| formula | space group | system | functional | remark | result |
|---|---|---|---|---|---|
| Mg+Ge co-substituted rocksalt GaN (cation-site fractions: 4.17% Mg, 4.17% Ge) | - | stress-free, Ga44Mg2Ge2N48 SQS supercell, one configuration | r2SCAN+rVV10 | not checked against measurements | a-axis length 4.212 Å |
| sapphire (aluminum(III) oxide) | - | C_O–Va_O complex, spin-polarized, total moment 1 μB at charge state +3 and 0 μB at charge state +2 | DD-r2SCAN | it has rearranged away from the named sites; one charge is never the lowest (negative U); such values missed their lab check | FWHM at 0 K of the luminescence from electron capture by a centre of charge +3 0.82 eV; 0 K emission peak width (FWHM) for capture of a VBM hole by the +2 charge state 0.77 eV |
| breaking of the Si-O bond of Si(NH2)2(OH)-OSiH3 by a pair of HF in water (silicon oxynitride cluster model) | - | 3 more waters included explicitly, 1 mol dm⁻³ etchant with its components already associated, proceeds associatively | B3LYP-D4/C-PCM | this method missed its lab check; probably overstates the barrier, as another protonated group would leave first | free energy difference at 25 °C between the two points that fix the ωB97M-V barrier (upper minus lower) 71.5 kJ/mol |
| non-crystalline In-Ga oxide of metal composition In:Ga = 1:5 | - | Ga atom (bonded to 6 O at 1.95 to 2.08 Å), non-defective cell, melt-quench realization 7 | r2SCAN with semicore states | such values missed their lab check; a learned potential made the glass | ⁷¹Ga quadrupolar coupling constant C_Q 15.7 MHz |
| non-crystalline In-Ga oxide of metal composition In:Ga = 3:1 | - | O atom (bonded to 1 In and 2 Ga; 3.41 Å from the defect) at two interstitial H from a split H2 (charge 0; as one H on metal and a hydroxyl; the metals nearest to either H are In at 1.9 Å, In at 2.4 Å, Ga at 2.4 Å, In at 2.5 Å and In at 2.9 Å) | r²SCAN | such values missed their lab check; a learned potential made the glass | ¹⁷O QCC (C_Q) 4.81 MHz; EFG asymmetry parameter η 0.75 |
| Ti2AlC | P63/mmc | Zn on C's site | r²SCAN | not checked against measurements | dissolution energy of Zn with bulk Zn and diamond as reference states 5.83 eV |
| ZnO (zinc monoxide) | - | F_O, defect charge of +1 | PBEsol (partly with r2SCAN force constants) + T-matrix | not checked against measurements; the defect's scattering is probably a little low; a charged defect's resonance can depend on the cell's size | f_res,min from the phonon scattering phase shifts, sharp or broad resonance 5.4 THz |
| the gas-phase abstraction SiF4 + SiCl3 → SiF3 + SiCl3F | - | - | transition-state theory with Eckart tunneling on ωB97M-V//ωB97X-D3(BJ) | - | log10 k at 100 °C (high-pressure limit, k in cm³ molecule⁻¹ s⁻¹) -31.9; log10 k at 200 °C (high-pressure limit, k in cm³ molecule⁻¹ s⁻¹) -28.1; log10 k at 300 °C (high-pressure limit, k in cm³ molecule⁻¹ s⁻¹) -25.6; log10 k at 400 °C (high-pressure limit, k in cm³ molecule⁻¹ s⁻¹) -23.8 |
| a Si dangling bond (backed by three C) near the interface of SiO2 on the polar faces of 4H-SiC | - | 0.8 Å into the 4H-SiC from interface 1, the Si face, (0001), of 4H-SiC against SiO2, total charge +1, reaction: Si-F → bare Si + F in a nearby bond | r²SCAN | one path at one site in one model; the bonds that change differ from those named; not checked against measurements | energy of the transition state relative to the neutral passivated site alone and a hole at the valence edge of 4H-SiC 1.89 eV; energy of the final state relative to the neutral passivated site alone and a hole at the valence edge of 4H-SiC -0.05 eV |
| HfS2 in space group P-3m1 doped to 1.7×10²¹ cm⁻³ with Ta on the Hf sublattice (11.1% of sites) | - | bulk layered host at its undoped r2SCAN+rVV10 lattice constants, regularly spaced neutral dopants, without spin-orbit effects | HSE06 on r2SCAN+rVV10 geometries | not checked against measurements; its carriers are neither clearly free nor bound | average energy of the lowest majority-spin Ta d-like level in the conduction band referenced to the VBM 2.04 eV; minimum energy of the lowest spin-majority Ta d level in the CB, measured from the valence band maximum 2.04 eV; maximum energy of the lowest majority-spin Ta d-like conduction-band resonance above E_VBM 2.04 eV; occupancy of the lowest majority-spin Ta d level in the conduction band 0.0 %; localization on Ta of the lowest majority-spin Ta d level in the CB 58 % |
| hexagonal lanthanum sesquioxide | #164 | Cu_La, defect charge of -2 | r²SCAN | such values missed their lab check, which had only other elements | mean initial-state La 3d binding energy shift of 2 atoms at 3.5 Å from the defect centre, relative to the pristine crystal -0.14 eV; mean initial-state La 3d binding energy shift of 2 atoms at 3.6 Å from the defect centre, relative to the pristine crystal -0.11 eV; initial-state La 3d BE shift vs. pristine bulk (one atom, 3.8 Å from defect center) -0.05 eV; initial-state La 3d BE shift vs. pristine bulk (one atom, 5.2 Å from defect center) -0.44 eV; initial-state La 3d BE shift vs. pristine bulk (one atom, 5.8 Å from defect center) -0.44 eV; initial-state La 3d BE shift vs. pristine bulk (one atom, 5.9 Å from defect center) -0.44 eV |
| GaAs (gallium monoarsenide) | - | Ta_i, spin-polarized, total moment 3 μB at charge state +2 and 2 μB at charge state +1 | HSE | such values missed their lab check | Franck–Condon energy EFC in final charge state +2, from the ground-state geometry of initial charge state +1 0.20 eV; S (q = +2, from the q = +1 geometry) 14; effective vibrational quantum ħΩ at charge +2 along the generalized coordinate Q between charge states +2 and +1 14 meV; Franck–Condon energy EFC in final charge state +1, from the ground-state geometry of initial charge state +2 0.19 eV; S (q = +1, from the q = +2 geometry) 11; effective vibrational quantum ħΩ at charge +1 along the generalized coordinate Q between charge states +2 and +1 16 meV |
| α-cristobalite SiO2(101) with 4.9 F per nm² | - | ligand transfer F* + BF2Cl → Cl* + BF3, which hands Cl to a top Si atom (originally bonded to 3 O and 1 F), 1.63 nm² cell | r2SCAN+rVV10 | this method missed its lab check on barriers | forward activation barrier starting from the adsorbed reactant 1.28 eV; saddle-point energy relative to the separated reactants 0.97 eV; reverse activation energy from the adsorbed products 1.37 eV; maximum energy climb along the path through desorption, from any state to a later one 1.28 eV |
| amorphous In-Ga-Zn oxide (In:Ga:Zn = 1:4:1) | - | O atom (bonded to 3 Ga; 2.90 Å from the defect) at an O vacancy holding one H (charge -1; as H on metal; the missing O was bonded to 2 Ga and 1 Zn; nearest metals Zn at 1.6 Å, Ga at 1.7 Å, Ga at 1.9 Å, Ga at 3.2 Å and Ga at 3.2 Å) | r²SCAN | not checked against measurements; a learned potential made the glass; metals trap two of the electrons, and in HSE06 such forms are almost never as stable as charge +1; without the cell's charged background, about 0.2 eV higher per unit of positive charge; with the core hole its sign may differ | initial-state ΔBE(O 1s) vs. the O mean in the defect-free film 0.67 eV; initial-state contribution to the O 1s binding energy shift, referenced to the same atom with no defect present -0.15 eV |
| amorphous multicomponent oxide with In, Ga and Zn cations in a mole ratio of 10:1:1 | - | O atom (bonded to 4 In at 2.14 to 2.32 Å), non-defective cell, melt-quench realization 6 | r2SCAN with semicore states | such values missed their lab check; a learned potential made the glass | ¹⁷O QCC (C_Q) -2.70 MHz |
| otherwise H-passivated Si(001)-(2 × 1) surface | - | reaction I* + H* → HI(g) (recombinative desorption) at neighbouring atoms of two dimers in one row (Si-I and Ge-H), periodic cell with a 2.36 nm² cross section | HSE06-D3(BJ)//r2SCAN+rVV10 | r2SCAN+rVV10 missed its lab check on barriers; no saddle was found | energy barrier 3.10 eV |